Q: What does r2SCAN on HSE06 geometries give for Mn at the Si position (MnSi) in β-silicon nitride (charge -2, spin 5/2, about Cs symmetry, nucleus: N with 3 Si at 1.73 to 1.76 Å, 3.05 Å from the atom with the most spin) (remark: in a test radical the isotropic part was over 25% off the all-electron value)?
A: The isotropic hyperfine parameter A_iso of ¹⁴N is 0.86 MHz and the ¹⁴N anisotropic hyperfine constant b (A∥ = a + 2b) is 0.33 MHz.